First-principles data

formula; space group; system; theory; remark; formation energy [eV]
Al2In2N3P; Pm; neutral In-on-P antisite defect (InP) (next to 2 Al and 2 In), pure-element reservoirs, 32-atom supercell; OFR2; doubtful: it includes the strain energy of another functional's geometry; 2.43
ScRuPtSn; I-4m2; neutral Pt-on-Sn antisite, 32-atom cell, from the pure elements; MS1; doubtful: it includes the strain energy of another functional's geometry; 0.97
IrCoLaGe2; I-4m2; neutral Co-on-Ge antisite defect (CoGe), pure-element reservoirs, 25-atom supercell; r²SCAN+rVV10; doubtful; 1.68
Ni5ZrAs; P4/mmm; neutral vacant As site (VAs), pure-element reservoirs, 28-atom supercell; r2SCAN; -; 2.29